DFT results

formula & space group & system & method & remark & result \\
\hline
the gas-phase reaction Y(hmds)3 → Y(hmds)2 + hmds & - & hmds: bis(trimethylsilyl)amido & PBE0-D3(BJ) & - & Y-N bond distance to the departing ligand in the reactant complex 2.198 angstrom; total Mayer-Wiberg bond order to the leaving ligand 0.75; relaxed bond force constant k_relaxed for the bond that dissociates 177 N/m; Bader charge of the leaving ligand in the reactant -0.71 e; electronic bond dissociation energy without fragment relaxation 528 kJ mol⁻¹ \\
one sodium atom on an unsupported 1H-phase NbS₂ monolayer with one sulfur vacancy on the upper side & - & at the transition state for crossing the sheet & rev-vdW-DF2 & - & h above the central plane of the sheet -0.65 angstrom; q_Bader(Na) 0.78 e; Hirshfeld spin moment of Na 0.00 Bohr magnetons; net spin magnetization 0 Bohr magnetons; minimum Na–S distance 2.39 angstrom; minimum Na–Nb distance 3.08 angstrom \\
MnP-type palladium monogermanide & Pnma, no. 62 & r2SCAN-optimized geometry with lattice parameters b < a < c & r2SCAN with spin–orbit coupling & - & product of bulk resistivity and electron mean free path for current along a, with constant mean free path 13.2 ×10⁻¹⁶ Ω m²; b-axis ρ₀λ figure of merit in the constant-mean-free-path approximation 14.8 ×10⁻¹⁶ Ω m²; c-axis ρ₀λ figure of merit in the constant-mean-free-path approximation 19.3 ×10⁻¹⁶ Ω m²; product of bulk resistivity and electron mean free path ρ0λ (constant λ, conductivity averaged over directions) 15.3 ×10⁻¹⁶ Ω m² \\
the aqueous conversion of [In(C6H5O)(H2O)5]²⁺ (octahedral, singlet, ligand bound by 1 phenolic O) to [In(C6H5O)(H2O)6]²⁺ (pentagonal bipyramidal, singlet, ligand bound by 1 phenolic O) & - & balanced by liquid water; ligand, in any protonation state: phenolate & r2SCAN-D4/SMD//B3LYP-D4 with no outer waters & not checked against measurements & standard ΔG at 25 °C 15.8 kJ mol⁻¹ \\
reaction AlH(N(CH3)2)2* → Al(N(CH3)2)2* + H* on Al-terminated RuAl(100) & - & - & harmonic transition-state theory on optB88-vdW//rev-vdW-DF2 & the same calculation in rev-vdW-DF2 missed its lab check on barriers & log10 of the forward rate constant in s⁻¹ at 200 °C 1.4; log10 of the forward rate constant in s⁻¹ at 300 °C 3.5; log10 of the forward rate constant in s⁻¹ at 400 °C 5.1; log10 of the site-normalized backward rate constant in s⁻¹ at unit coverages, 300 °C 10.9; log10 of the fraction of gas-phase collisions with the surface that lead to reaction at 300 °C 0.0 \\
amorphous InGaZnO4 of low density (5.53 g/cm³) & - & In atom (bonded to 5 O; to 6 O without the defect; 2.64 Å from the defect) at an O vacancy holding one H (charge -1; as H on metal; the missing O was bonded to 2 In and 1 Ga; nearest metals Ga at 2.0 Å, In at 2.6 Å, In at 2.9 Å, Ga at 2.9 Å and Zn at 3.3 Å) & r²SCAN & not checked against measurements; a learned potential made the glass; metals trap two of the electrons, and in HSE06 such forms are almost never as stable as charge +1; without the cell's charged background, about 0.2 eV higher per unit of positive charge; with the core hole its sign may differ & initial-state In 1s core-level shift (CLS) from the mean In binding energy in the defect-free film 0.27 eV; defect-induced initial-state shift in the In 1s binding energy of the same atom 0.37 eV \\
amorphous In-Ga-Zn oxide (In:Ga:Zn = 2:1:3) & - & Ga atom (bonded to 5 O; 2.79 Å from the defect) at an O vacancy (charge 0; the missing O was bonded to 1 In, 1 Ga and 2 Zn; nearest metals Ga at 1.7 Å, In at 1.9 Å, Zn at 2.0 Å, Zn at 2.6 Å and Ga at 2.8 Å) & r²SCAN & such values missed their lab check; a learned potential made the glass; it may ionize in a larger cell & ⁷¹Ga quadrupolar coupling constant C_Q 15.2 MHz; asymmetry ηQ of the quadrupole coupling tensor 0.23 \\
gaseous Zn(nBu)⁻ & - & singlet, anion of: butylzinc & ωB97X-D3(BJ) & - & distance from central Zn to ligand C 2.178 angstrom \\
free-standing (111) slab of polar orthorhombic (Pca21) Hf₀.₅Zr₀.₅O₂ with 5 cation layers & - & polar axis: c, cation order: alternating Hf/Zr planes, biaxial strain: +3%, adsorbates: none & r2SCAN+rVV10 & not checked against measurements & average bond length d_avg in cation layer 1 counted from the face on the positive side of the polarization 2.114 angstrom; average bond length d_avg in cation layer 2 counted from the face on the positive side of the polarization 2.133 angstrom; average bond length d_avg in cation layer 3 counted from the face on the positive side of the polarization 2.135 angstrom; average bond length d_avg in cation layer 4 counted from the face on the positive side of the polarization 2.139 angstrom; average bond length d_avg in cation layer 5 counted from the face on the positive side of the polarization 2.121 angstrom \\
clean (111) facet of Pt & - & MoCl5 adsorbed on a full inhibitor layer of acetic acid (bound by AcOH → C2H3O2* + ½ H2; 7.2 per nm²), lateral cell area: 1.67 nm² & rev-vdW-DF2//r2SCAN+rVV10 & not checked against measurements; the adsorbed precursor is ionized, so this holds only at about one per cell & energy of molecular adsorption, with negative values meaning bound -1.17 eV \\
m-hafnium oxide & - & carbon substitutional on oxygen complexed with a fluorine substitutional on oxygen, lowest formation energy configuration for each q & r²SCAN & not checked against measurements & relaxation volume at charge +2, Fermi level at the top of the valence band 2.1 Å3; ΔV_rel (q = +2, EF = EC) 3.8 Å3 \\
gas-phase dissociative ionization e⁻ + BH2(OiPr) → BH2⁺ + OiPr + 2 e⁻ & - & - & PBE0-D3(BJ)//ωB97X-D3(BJ) & not checked against measurements & 0 K thermochemical limit for the reaction 14.30 eV \\
the gas-phase dissociative ionization e⁻ + Si(NMe2)(OMe)2 → Si(OMe)2⁺ + NMe2 + 2 e⁻ & - & - & CCSD(T)//ωB97X-D3(BJ) & not checked against measurements & 0 K thermochemical limit for the reaction 10.56 eV \\
S substituting for Si at the metastable form of the coincidence interface of Si-terminated NiSi2(111) with N-terminated TiN(111) & - & Γ = 1/0.88 atoms/nm², 7:12 interface supercell, twisted by 10.9°, TiN lattice strained -2.8% and -2.8% & RPBE & the same calculation in r2SCAN missed its lab check; an idealized interface, with no sites tried inside the TiN; the clean interface may be only metastable; the conductor would break within itself first; the fracture surfaces are metastable & Rice-Wang change in work of separation per solute atom, solute on the NiSi₂ fracture surface (negative if embrittling) -1.68 eV \\
gaseous SiH2(PMe3) & - & name: dihydrido(trimethylphosphine)silicon & binary-encounter-Bethe (BEB) theory on Hartree-Fock orbitals with an ωB97M-V threshold & not checked against measurements & total electron-impact ionization cross section Q_ion(50 eV) 16.5 Å²; total electron-impact ionization cross section Q_ion(70 eV) 16.8 Å²; total electron-impact ionization cross section Q_ion(100 eV) 15.8 Å²; total electron-impact ionization cross section Q_ion(200 eV) 11.9 Å²; total electron-impact ionization cross section Q_ion(500 eV) 6.75 Å²; total electron-impact ionization cross section Q_ion(1000 eV) 4.03 Å² \\
Me-amd adsorbed on Rh(111) & - & Me-amd: N,N'-dimethylacetamidinate & rev-vdW-DF2 & - & net adsorbate charge (Bader partitioning of the electron density) -0.23 e; adsorption-induced work function change at a coverage of one adsorbate per 1.01 nm² -1.37 eV; wavenumber of the stiffest harmonic adsorbate mode 3065 cm^-1 \\
gas-phase reaction [InH2Me]2 → 2 InH2Me & - & - & a collision-limit estimate on ωB97M(2)//PBE0-D3(BJ) & not checked against measurements & log10 of the upper-bound first-order rate constant (s⁻¹) in the high-pressure limit at 200 °C 7.5; log10 of the upper-bound first-order rate constant (s⁻¹) in the high-pressure limit at 300 °C 9.5; log10 of the upper-bound first-order rate constant (s⁻¹) in the high-pressure limit at 400 °C 10.8 \\
gaseous Se2 & - & name: diselenium & binary-encounter-Bethe (BEB) theory on Hartree-Fock orbitals with an ωB97M-V threshold & not checked against measurements & electron-impact ionization rate constant (Maxwellian EEDF, Te = 2 eV) 5.5e-16 m³/s; electron-impact ionization rate constant (Maxwellian EEDF, Te = 3 eV) 3.6e-15 m³/s; electron-impact ionization rate constant (Maxwellian EEDF, Te = 5 eV) 1.9e-14 m³/s; electron-impact ionization rate constant (Maxwellian EEDF, Te = 10 eV) 7.9e-14 m³/s \\
surface reaction TaH₂(a) → TaH(a) + H(a) on the N termination of ε-TaN(101̄1) & - & - & optB88-vdW//rev-vdW-DF2 & this method puts whole depositions too far uphill & energy of reaction with all species adsorbed separately 0.03 eV \\
cubic boron nitride & F4̄3m, no. 216 & zinc substitutional on boron, lowest formation energy configuration for each q & DD-r2SCAN & not checked against measurements & lowest principal elastic dipole moment at charge 0 (positive sign: defect expands the lattice) 18.6 eV; median of the three elastic dipole tensor eigenvalues for the defect with charge 0 (positive when the crystal tends to expand) 27.3 eV; largest principal value of the elastic dipole tensor in charge state 0 (positive for lattice expansion) 27.3 eV \\
cubic gallium arsenide & F4̄3m, no. 216 & under uniaxial strain perpendicular to (111), in-plane lattice parameters fixed & r²SCAN & - & stored elastic energy at 1.2% elongation 1.5 meV/atom; stored elastic energy at 3% elongation 9.3 meV/atom; stored elastic energy at 6% elongation 35.2 meV/atom; stored elastic energy at 9% elongation 74.4 meV/atom; stored elastic energy at 12% elongation 123.2 meV/atom \\
CH₄ on Si-terminated HfSi(210) (b < c < a setting) & - & - & rev-vdW-DF2 & - & largest C-H bond length inside the adsorbate 1.11 angstrom \\
B20 AlPt & - & - & HSE & not checked against measurements & Fermi surface area (both spin channels included) 7.86 Å⁻²; vF (Fermi-surface average) 7.01 ×10⁵ m/s; density of states at the Fermi level 0.120 states/(eV atom) \\
gaseous Al(N(CH3)2)2(SiH3) & - & - & ωB97X-D3(BJ) & - & μ 1.63 D \\